bare β-Ga2O3 (010) surface, O atom (in ClMoO2; bonded to Mo) of reacted MoO2Cl2 (split into ClMoO2 (on Ga and O) and Cl (on Ga)), areal coverage of 0.73 per square nanometer by r²SCAN ΔSCF on r²SCAN+rVV10 geometries (remark: its lab check passed, but had no case like this; the surface is metastable, as it has a lower form; other products may be lower) => initial-state part of the O 1s shift (relative to the substrate's own line) 1.04 eV
HfO2(001) (monoclinic, aminated, 3.8 bridging NH2 + 3.8 bridging OH per nm²), O atom (bonded to N of the surface) of reacted O3 (split into HO2 (with H from the slab, on Hf) and H2NO (with NH2 from the slab, with no bond to the surface)), areal coverage of 0.95 per square nanometer by r²SCAN ΔSCF on r²SCAN+rVV10 geometries (remark: its lab check passed, but had no case like this; the surface is metastable, as it has a lower form; other products may be lower) => initial-state part of the O 1s shift (relative to the substrate's own line) 1.84 eV